DFT results

At the r²SCAN+rVV10 level, the Pm3̄m lanthanum aluminate (110) (distorted by relaxation)/Fm3̄m iridium(110) interface (remark: an idealized interface; this method failed its lab check) shows an inverse areal capacitance of the interface with ions held fixed of -0.1 m²/F and an EOT adder in the frozen-ion approximation of 0.0 Å.
According to r²SCAN+rVV10, P21 HfZrO4(10-2) on I41/amd Mo2N(101), which rearranged (remark: an idealized interface; this method failed its lab check) has an inverse areal capacitance of the interface with ions held fixed of -0.2 m²/F and an EOT adder in the frozen-ion approximation of -0.1 Å.
At the r²SCAN+rVV10 level, the Pnma yttrium scandate (001)/Im3̄m iron(110) interface (remark: an idealized interface; this method failed its lab check) shows an inverse areal capacitance of the interface with ions held fixed of -1.3 m²/F and an EOT adder in the frozen-ion approximation of -0.5 Å.
At the r²SCAN+rVV10 level, P4/nmm LaOCl(001) on P63/mmc Ru(10-10) (remark: an idealized interface; this method failed its lab check) shows an inverse areal capacitance of the interface with ions held fixed of -1.3 m²/F and an EOT adder in the frozen-ion approximation of -0.5 Å.